Simulation summary

| Compound | Symmetry | System | Method | Remark | Result |
|---|---|---|---|---|---|
| rhodium monosilicide (RhSi) | P2<sub>1</sub>3 | free-standing 0.54 nm thick (111) film, 8 atomic layers, unlike faces with the top one Rh-terminated and cut 0.81 Å above the next Si layer, 300 K, current along [10-1] | RPBE on rescaled r²SCAN geometries | not checked against measurements | ballistic conductance per unit width for a Fermi level shift of -0.2 eV 1.74 G₀/nm; ballistic conductance per unit width for a Fermi level shift of -0.1 eV 2.29 G₀/nm; ballistic conductance per unit width for a Fermi level shift of +0.1 eV 2.27 G₀/nm; ballistic conductance per unit width for a Fermi level shift of +0.2 eV 1.77 G₀/nm |
| rhodium aluminide (RhAl) | Pm-3m | free-standing 0.74 nm thick (100) film, 5 atomic layers, both faces Al-terminated, 300 K, current along [010] | PBEsol on rescaled r²SCAN geometries | not checked against measurements; functionals differ widely on its moments | ballistic conductance per unit width for a Fermi level shift of -0.2 eV 5.54 G₀/nm; ballistic conductance per unit width for a Fermi level shift of -0.1 eV 7.04 G₀/nm; ballistic conductance per unit width for a Fermi level shift of +0.1 eV 9.21 G₀/nm; ballistic conductance per unit width for a Fermi level shift of +0.2 eV 11.3 G₀/nm |
| molybdenum (Mo) | Im-3m | free-standing 1.1 nm thick (100) film, 7 atomic layers, 300 K, current along [011] | PBEsol + non-self-consistent spin-orbit coupling on rescaled r²SCAN geometries | not checked against measurements; functionals differ widely on its moments | G<sub>ball</sub>/W 13.9 G₀/nm; G<sub>ballistic</sub>/A 0.987 ×10¹⁵ S/m²; (G<sub>bal</sub>/A)/(G<sub>bal</sub>/A)_bulk 0.807; electrical conductivity normalized to the bulk value for the same constant relaxation time 0.394 |
| scandium trialuminide (Al<sub>3</sub>Sc) | Pm-3m | free-standing 1.42 nm thick (111) film, 6 atomic layers, 300 K, current along [10-1] | r2SCAN | not checked against measurements | ballistic conductance per unit width for a Fermi level shift of -0.2 eV 8.52 G₀/nm; ballistic conductance per unit width for a Fermi level shift of -0.1 eV 7.01 G₀/nm; ballistic conductance per unit width for a Fermi level shift of +0.1 eV 7.04 G₀/nm; ballistic conductance per unit width for a Fermi level shift of +0.2 eV 6.72 G₀/nm |